compound & case & theory & remark & result \\
\hline
unsupported 5-cation-layer Hf$_{0.5}$Zr$_{0.5}$O$_2$ (111) slab cleaved from the monoclinic P21/c phase & layered Hf/Zr ordering, 2 adsorbed H$_2$O per face, 49 Å² surface cell & one-shot HSE06 on r²SCAN+rVV10 orbitals and geometries & not checked against measurements & relative energy ΔE taking the bulk m-phase (P21/c) and isolated H$_2$O at 0 K as zero 111.1 meV per cation \\
Pca2_1 ZrO$_2$ (110) slab in vacuum (8 cation layers) & bulk P along [001], H$_2$O surface density of 4 per 37 Å² on each of the two faces & r²SCAN+rVV10 & not checked against measurements & relative energy ΔE taking the bulk m-phase (P21/c) and isolated H$_2$O at 0 K as zero -159.6 meV per cation; ΔE$_{bulk}$ of the parent phase relative to the m-phase (P21/c) 34.8 meV per cation \\
unsupported 6-cation-layer HfO$_2$ (100) slab cleaved from the monoclinic P21/c phase & after adsorption of 4 H$_2$O per 27 Å² on each of the two surfaces & r²SCAN on r²SCAN+rVV10 geometries & not checked against measurements & relative energy ΔE taking the bulk m-phase (P21/c) and isolated H$_2$O at 0 K as zero -248.1 meV per cation \\